First-principles data

gas-phase ligand exchange Ru(CH2CHCH2)2(cod) + SiH3N(CH3)2 → Ru(CH2CHCH2)(N(CH3)2)(cod) + SiH3CH2CHCH2, cod: 1,5-cyclooctadiene; ωB97X-D3(BJ); d(Ru–N) of the new bond in the first product: 2.08 Å; BO_Mayer(Ru–N) of the new bond in product 1: 0.69; Ru Hirshfeld charge (first product): 0.41 e; d(Si–C) of the new bond in the second product: 1.88 Å; Mayer bond index for the Si-C bond formed in the second product: 1.03; Hirshfeld charge on Si in the second product: 0.31 e